Calculations on Ni substituting for Cr in HfCrN (P4/nmm) (1 in 8) with LDA (remark: doubtful: it includes the strain energy of another functional's geometry) yield a ΔE_sub of 1.45 eV. Calculations on the Ca-Zn-In compound CaZnIn (P6̄2m) with r2SCAN yield an average volume per atom of 23.9 Å^3/atom. With DD-r²SCANH, we obtain for Be2Cl3I (Cm) a calculated largest energy gap near the Fermi level of 8.471 eV and a calculated electronic gap between occupied and empty levels of 8.471 eV. With r2SCAN, we obtain for the (100) surface of Sr-Ga compound Sr₂Ga₃ (Fdd2) (film 7.8 angstroms in thickness) a work function φ of 2.53 eV. With r2SCAN, we obtain for the (110) surface of Zr-Ir-Pd-Al compound ZrIrPdAl (F4̄3m) (film 6.7 angstroms in thickness) a calculated bandgap energy of 0.00 eV. Calculations on the point defect Ni_{Fe} (site 2 of 2) in RbKFe₂Se₄ (rubidium potassium iron selenide) (C2) (1 of 8 replaced) with PBEsol yield a ΔE_sub of 0.70 eV. With PBEsol, we obtain for the (100) surface of RbCl2 (I4/mmm) (11.2 Å film) a specific surface energy of 0.28 J m⁻². Calculations on the neutral point defect V_{N} (site 2 of 3) in Hf₆Ta₂C₅N₃ (Pm) (32-atom supercell, referenced to the pure elements) with HSE06 (remark: doubtful: it includes the strain energy of another functional's geometry) yield an E_form of 2.01 eV. Calculations on Ir₄SnP₁₁ (iridium tin phosphide) (P1) (widely separated impurity pair) with r2SCAN yield a calculated electronic gap between occupied and empty levels of 0.000 eV. Calculations on the point defect Sn_{Bi} (site 4 of 4) in Bi₈Te₃ (bismuth telluride) (C2/m) (1 of 24 replaced) with r²SCAN+rVV10 yield a lattice parameter a of 7.759 Å, a length of lattice vector b of 4.442 Å, a c-axis lattice parameter of 22.39 Å, a doped-site bond distance d_avg, averaged over the 3 nearest neighbours of 2.986 Å and a volume change per atom of -0.224 %. With PBEsol, we obtain for the point defect Ni_{Mn} in Mn-Au compound MnAu₇ (C2/m) (1 of 4 replaced) a near-Fermi-level density of states (DOS, window half-width ≈ 0.4 eV) of 0.395 states/eV per atom, a spin polarization near the Fermi level of -2.63 %, a net spin magnetisation per cell of 12.32 μ_B and a highest spin moment of any atom of 4.094 μ_B. Calculations on the point defect Cu_{Si} in Ir₂Si (iridium silicide) (Pnma) (1 of 8 replaced) with r²SCAN+SOC (remark: doubtful: it includes the strain energy of another functional's geometry) yield a ΔE_sub of 2.08 eV. With optB86b-vdW, we obtain for the Ta-Ir-Ru-Al compound Ta₃IrRu₃Al (I4mm) a near-Fermi-level density of states (DOS, window half-width ≈ 0.4 eV) of 0.571 states/eV per atom. Calculations on the (101) surface of La-Cu-Zn compound LaCu₂Zn₄ (I4/mmm) (film 12.1 angstroms in thickness) with HSEsol yield a calculated bandgap energy of 0.00 eV. With PBEsol, we obtain for the (110) surface of CrFe2Al (P4/mmm) (3.9 Å film) (remark: doubtful) a magnetic moment of 0.36 Bohr magnetons per atom. Calculations on the point defect Cd_{In} (12-fold site) in Y-Ag-In compound YAgIn₅ (P4/mmm) (1 of 20 replaced) with vdW-DF-cx yield a near-Fermi-level density of states (DOS, window half-width ≈ 0.4 eV) of 0.419 states/eV per atom.